First-principles data

BLYP run on La3Pd2CuAl3 (space group P-62m), (10-10) slab, 12.5 Å thick film finished: computed band gap = 0.00 eV
r²SCAN+rVV10+SOC run on Ti6Rh7Al16 (space group Fm-3m), Mn-on-Ti substitution (MnTi), 1/6 substitution finished: density of states within about 0.4 eV of the Fermi level = 0.387 states/eV per atom
TPSS run on Y2Si2O7 (space group P21/m) finished: computed widest gap near the Fermi level = 5.541 eV, computed gap between filled and empty levels = 5.541 eV
r2SCAN run on SrCaAg2, (110) film, about 11 Å thick, with Mg for the outermost Ca (remark: doubtful) finished: density of states within about 0.2 eV of the Fermi level = 0.491 states/eV per atom
optB88-vdW run on Ti3TaGe2Si6 (space group C222), neutral Si-on-Ge antisite defect (SiGe), periodic cell with 24 atoms finished: density of states within about 0.4 eV of the Fermi level = 0.300 states/eV per atom
r2SCAN run on K5CuSb2 (space group R-3m), Ag substituting for Cu, 1 in 4 finished: substitution energy = -0.29 eV
HISS run on Hf3O (space group P6322), (11-20) surface, 8.3 Å film (remark: doubtful: it includes the strain energy of another functional's geometry) finished: surface energy = 2.84 J/m2
PBEsol run on CuIn5 (space group I4/mcm) finished: density of states within about 0.4 eV of the Fermi level = 0.368 states/eV per atom
HSE06 run on NbFe4B2, (100) slab, thickness: approx. 8 Å, indexing: ordered cell, substitution: Co for outermost Fe finished: density of states within about 0.2 eV of the Fermi level = 0.328 states/eV per atom, spin polarisation near the Fermi level = 0.04 %, largest spin moment on one atom = 2.776 μB
SevenNet-l3i5 (machine-learned potential) run on D022 NbPd3, Li-on-Pd substitution (LiPd) (site 2 of 2), 1/27 substitution finished: substitution energy = 0.65 eV
PBEsol run on Nb2Cr3Al (space group R-3m), neutral Nb-on-Al antisite defect (NbAl), 24-atom cell, μi = μi(pure element) finished: defect formation energy = 1.52 eV
r2SCAN run on CsHgBrI2 (space group P21/m), (010) surface, 13.4 Å film finished: surface energy = 0.07 J/m2